Simulation summary

Task: estimate the HSE06 result for trigonal Tm2O2(CN2) in No. 164 (remark: 4f levels left out).
Answer: theoretical band gap 5.27 eV

Q: What does HSE06 give for tetragonal Tl2TcBr5Cl in No. 107?
A: The theoretical band gap is 2.45 eV.

Task: estimate the HSE06 result for orthorhombic Y6AlS4 in No. 63.
Answer: theoretical band gap 0.00 eV

Q: What does HSE06 give for rhombohedral Na2SrCaCl6 in No. 146?
A: The theoretical band gap is 6.88 eV.

Q: What does HSE06 give for orthorhombic Ca2GeP2 in No. 36?
A: The theoretical band gap is 0.66 eV.

Task: estimate the HSE06 result for monoclinic MoNi2Rh6 in No. 12.
Answer: theoretical band gap 0.00 eV

Task: estimate the r2SCAN result for orthorhombic La3Co2Ge3 in No. 63.
Answer: theoretical band gap 0.00 eV

Q: What does HSE06 give for Ag4Br5F2 in C2/m?
A: The theoretical band gap is 0.00 eV.

Task: estimate the r2SCAN result for trigonal NaAcRuH6 in No. 156.
Answer: theoretical band gap 1.60 eV

Q: What does HSE06 give for orthorhombic SrCa2SnH2 in No. 63?
A: The theoretical band gap is 0.45 eV.

Q: What does HSE06 give for monoclinic AgBiO2 in No. 11?
A: The theoretical band gap is 2.58 eV.

Task: estimate the HSE06 result for triclinic LuPSe4 in No. 2.
Answer: theoretical band gap 1.93 eV